First-principles data

Task: estimate the DFT-r2SCAN result for Ca2Pt7Si12 (P-3, #147).
Answer: resistivity times mean free path along worst axis 40.7 ×10⁻¹⁶ Ω m²

Q: What does DFT-r2SCAN give for Sc4Ru2ZnGa (R-3m, #166)?
A: The resistivity times mean free path along worst axis is 13.2 ×10⁻¹⁶ Ω m².

Task: estimate the DFT-r2SCAN result for Y3Sc2Mg2 (Cmmm).
Answer: resistivity times mean free path along worst axis 87.6 ×10⁻¹⁶ Ω m²

Q: What does DFT-r2SCAN give for Ni13As2 (P-1, #2)?
A: The resistivity times mean free path along worst axis is 15.8 ×10⁻¹⁶ Ω m² and the spin polarisation of current is 53 %.

Task: estimate the DFT-r2SCAN result for Mg2Sb (I4/mmm).
Answer: resistivity times mean free path along worst axis 46.5 ×10⁻¹⁶ Ω m²

Q: What does DFT-r2SCAN give for La2Ni2Ga3Sn (Cmmm, #65)?
A: The resistivity times mean free path along worst axis is 87.0 ×10⁻¹⁶ Ω m².

Q: What does DFT-r2SCAN give for Ti4V2Ga3 (C2/m)?
A: The resistivity times mean free path along worst axis is 44.7 ×10⁻¹⁶ Ω m².

Q: What does DFT-r2SCAN give for Rh3Se2 (C2/c, #15)?
A: The resistivity times mean free path along worst axis is 25.5 ×10⁻¹⁶ Ω m².

Q: What does DFT-r2SCAN give for Y3Pd12Sb (P4/mmm, #123)?
A: The resistivity times mean free path along worst axis is 35.1 ×10⁻¹⁶ Ω m².

Task: estimate the DFT-r2SCAN result for Hf2TiGa (P4/mmm, #123).
Answer: resistivity times mean free path along worst axis 17.5 ×10⁻¹⁶ Ω m²

Q: What does DFT-r2SCAN give for ScAuGa (P-6m2)?
A: The resistivity times mean free path along worst axis is 25.0 ×10⁻¹⁶ Ω m².

Task: estimate the DFT-r2SCAN result for Ca2InGe (Amm2, #38).
Answer: resistivity times mean free path along worst axis 169 ×10⁻¹⁶ Ω m²

Task: estimate the DFT-r2SCAN result for Ca2AuGa3 (Cm, #8).
Answer: resistivity times mean free path along worst axis 26.0 ×10⁻¹⁶ Ω m²

Q: What does DFT-r2SCAN give for LuB4 (P4/mbm)?
A: The resistivity times mean free path along worst axis is 39.9 ×10⁻¹⁶ Ω m².

Q: What does DFT-r2SCAN give for MgGaAl3 (P21/m, #11)?
A: The resistivity times mean free path along worst axis is 14.1 ×10⁻¹⁶ Ω m².

Q: What does DFT-r2SCAN give for Pd2Cu2Au3 (C2/m, #12)?
A: The resistivity times mean free path along worst axis is 14.0 ×10⁻¹⁶ Ω m².